Q: What does PBEsol give for Li₄Rb₂KCsTe₄ (space group I4mm) (biaxial ε∥ = +1.5%, (001) plane)?
A: The calculated direct band gap is 2.348 eV.

Task: estimate the DD-r²SCANH result for TiBaN₂ (space group I-42d) (5 GPa).
Answer: calculated direct band gap 3.088 eV

Q: What does r²SCAN+D4 give for zinc oxide (ZnO) (biaxial ε∥ = -2.25%, (10-10) plane)?
A: The calculated direct band gap is 1.248 eV.
Measurements on unstrained ZnO (wurtzite, P63mc) find a band gap of 3.35 eV (300 K, direct).

Task: estimate the DD-r²SCANH result for hydrogen bromide phase III (space group Cmc2₁) (1 GPa).
Answer: calculated direct band gap 7.735 eV